DFT results

Q: What does PBE0-D3(BJ)/SMD//B3LYP-D4 give for Si–C bond cleavage by aqueous NH2O⁻ in the low-k organosilicate cluster model Si(OSiH3)3-CH3 (microsolvated by 3 extra waters, 1 mol/L etchant, associative route) (remark: this method missed its lab check)?
A: The relative free energy of the product complex (PC) at 25 °C, with the sum of the isolated reactants set to zero is -73.3 kJ mol⁻¹.